First-principles data

Crystal; Symmetry; Method; Result
SrRe2O8; P4/nnc; r²SCAN; atomic volume 20.0 A^3/atom
P2 Pd1; I-42d, no. 122; r²SCAN; E_f -0.39 eV per atom
Br3 Rb1 Tl1; Fm-3m, no. 225; r²SCAN+rVV10; E_f -1.20 eV per atom
Cr1 I1 Se1; F-43m, no. 216; r²SCAN+rVV10; E_f -0.73 eV per atom